First-principles data

cubic Zn₄GeSb₄ (P4̄3m) | r2SCAN+D4 | magnetization M 0.00 Bohr magnetons per atom
triclinic TaFe₃Se₅ (P1̄) | r2SCAN+rVV10 | magnetization M 0.02 Bohr magnetons per atom
MgNb2Si (I4/mcm) | DFT-r2SCAN | magnetization M 0.00 Bohr magnetons per atom
RbLi(NO3)2 (P212121) | DFT-r2SCAN | magnetization M 0.00 Bohr magnetons per atom
monoclinic SrMnC₂O₆ (P2₁/c) | r2SCAN+U | magnetization M 0.00 Bohr magnetons per atom
trigonal Fe₆Mg₇LiTe₁₄ (P3̄) | DFT-r2SCAN (remark: the magnetic order is undecided) | magnetization M 0.01 Bohr magnetons per atom
alpha-gallium germanium telluride | r2SCAN+rVV10 | magnetization M 0.00 Bohr magnetons per atom
rhombohedral PbNa₃Se (R3̄m) | r2SCAN+rVV10 | magnetization M 0.00 Bohr magnetons per atom
orthorhombic Sc₂Te₂S (Ibca) | r2SCAN+rVV10 | magnetization M 0.00 Bohr magnetons per atom
monoclinic yttrium niobate (P2/c) | SCAN | magnetization M 0.00 Bohr magnetons per atom
InTa3N6 (Cmcm) | DFT-r2SCAN | magnetization M 0.00 Bohr magnetons per atom
ScZrF7 (I4/mmm) | r2SCAN+rVV10 | magnetization M 0.00 Bohr magnetons per atom
orthorhombic FeTi₂Zr (Cmcm) | DFT-r2SCAN | magnetization M 0.00 Bohr magnetons per atom
tetragonal Ni₃Cu₂S₄ (I4̄2d) | r2SCAN+rVV10 | magnetization M 0.00 Bohr magnetons per atom
monoclinic SnLa₂O₄ (C2/c) | r2SCAN+rVV10 | magnetization M 0.00 Bohr magnetons per atom
tetragonal Mn₄YC₃ (P4/mmm) | DFT-r2SCAN | magnetization M 0.96 Bohr magnetons per atom